Calculated properties

formula & space group & system & theory & remark & result \\
\hline
monoclinic HfO2 & P21/c & Te on O's site, on the O site with 4 Hf neighbours at a mean 2.20 Å, net spin 1 μB at charge +5 and 0 μB at charge +4, in a metastable form at charge +5 & r2SCAN & it has rearranged away from the named sites; one charge is never the lowest (negative U); an unsure charge correction & generalized coordinate change ΔQ, charge states +5/+4 3.23 amu^½ Å; maximum atomic displacement between charge states +5 and +4 0.18 Å \\
β-Si3N4 & - & Ag_i, spin magnetic moments of 1 and 0 μB in charge states -2 and -3, respectively & HISS & one charge is never the lowest (negative U) & generalized coordinate change ΔQ, charge states -2/-3 1.26 amu^½ Å; maximum atomic displacement between charge states -2 and -3 0.11 Å \\
Si & - & Re_i, spin magnetic moments of 1 and 2 μB in charge states 0 and -1, respectively & HISS & the spin is unsure & generalized coordinate change ΔQ, charge states 0/-1 0.45 amu^½ Å; maximum atomic displacement between charge states 0 and -1 0.02 Å \\